First-principles data

formula; space group; case; functional; longest distance from Ge to its first shell of neighbours [Å]; mean transverse strain [%]
HfMn₃Fe₃Ge₆; P2; -2% uniaxial strain along [100]; DFT (PBEsol); 2.739; 0.449